First-principles data

## the aqueous cleavage of the B-O bond of B(OH)2-OB(OH)2 (a cluster model of B2O3) by acid hydrolysis with H3O⁺, 3 further explicit waters, etchant at 1 mol/L, associative path
LC-ωPBE-D3(BJ)/SMD//B3LYP-D4 results
remark: this method missed its lab check; the change with temperature is unreliable; probably too high, as the hydronium must stay beside the bond
log₁₀(k_TST/s⁻¹) per bond (80 °C, [etchant] = 1 M): 1.3
log₁₀(k_TST/s⁻¹) per bond (160 °C, [etchant] = 1 M): 1.6

## reactant complex of the gas-phase ligand exchange Al(CH3CH(CH3)O)(CH3)2 + SiH2Cl2 → Al(CH3)2Cl + SiH2ClOCH(CH3)2, singlet state
ωB97X-D3(BJ) results
silicon–oxygen distance for the bond that the reaction forms: 1.71 Å
Mayer bond order of the Si–O bond formed in the reaction: 0.85

## methylated amorphous SiO₂ as a model for SiOCH, with 2.8 Si–CH₃ nm⁻² and 1.4 OH nm⁻², reaction O-[C3H9Si]* + SiH2I2 → O-SiH2I* + [C3H9Si]I at a full inhibitor layer of (dimethylamino)trimethylsilane (bound by SiMe3(NMe2) + H* → SiC3H9* + C2H7N; 0.7 per nm²), at a gas pressure of 10 Pa, in a 1.45 nm² simulation cell
transition-state theory on optB88-vdW//r2SCAN+rVV10 results
remark: not checked against measurements; one patch of a glass that a learned potential made; the slab may have a lower form; with estimated vibrations
log10 of the net rate per site in s⁻¹ at 250 °C, ignoring competing reactions: -17.1
log10 of the net rate per site in s⁻¹ at 400 °C, ignoring competing reactions: -13.5
log10 of the net rate per site in s⁻¹ at 550 °C, ignoring competing reactions: -11.2

## reaction H2* → 2 H* on Ru(0001) precovered with 1.9 dmbd per nm², 1.59 nm² cell, dmbd: 2,3-dimethylbutadiene
r2SCAN+rVV10//rev-vdW-DF2 results
remark: the same calculation in rev-vdW-DF2 missed its lab check on clean surfaces' barriers
E_a of the reverse step, with the products adsorbed apart as the reference: 0.85 eV
apparent activation energy relative to the gas-phase reactant: -0.63 eV

## amorphous Ta₂O₅ with 4.7×10¹⁴ OH/cm², HfCl4 adsorbed on a full inhibitor layer of bis(dimethylamino)dimethylsilane (bound by SiMe2(NMe2)2 + H* → SiC4H12N* + C2H7N; 3.1 per nm²), 1.27 nm² periodic slab model
transition-state theory on ωB97M-V//r2SCAN+rVV10 results
remark: not checked against measurements; one patch of a glass that a learned potential made; the slab has a lower form; with estimated vibrations
log10 k_des (k_des in s⁻¹) for desorption of the intact molecule at 150 °C: 12.0
log10 k_des (k_des in s⁻¹) for desorption of the intact molecule at 250 °C: 12.9

## gaseous benzaldehyde, C atom (bonded to H and 2 C; C-C 1.38 to 1.39 Å; one of 2 alike), free molecule
PBEsol ΔSCF on r2SCAN+rVV10 geometries results
carbon 1s ionisation energy referred to the vacuum level and calibrated against one measured line: 290.81 eV
C 1s chemical shift referenced to the carbon atom bonded to 4 H in the free CH₄ molecule: -0.03 eV

## ordered In₀.₁₂₅Al₀.₈₇₅N (Cm, No. 8), B incorporated on the N sublattice (B_{N}), ordered alloy, Wyckoff position 2a, coordinated by 4 Al at an average distance of 1.94 Å
DFT-r2SCAN results
nearest-neighbor B-N distance (charge state +4): 1.49 Å
displacement of B from the lattice site in charge state +4: 1.90 Å
nearest-neighbor B-Al distance (charge state -1): 2.02 Å
displacement of B from the lattice site in charge state -1: 0.04 Å
nearest-neighbor B-Al distance (charge state -2): 1.98 Å
displacement of B from the lattice site in charge state -2: 0.06 Å

## ScRuP (P6̄2m, No. 189), structure optimized with r2SCAN
LAK results
G/A (ballistic) across (0001): 0.805 ×10¹⁵ S/m²
G/A (ballistic) across (101̄0): 0.132 ×10¹⁵ S/m²
G/A (ballistic) across (112̄0): 0.131 ×10¹⁵ S/m²
G/A (ballistic) across (101̄1): 0.683 ×10¹⁵ S/m²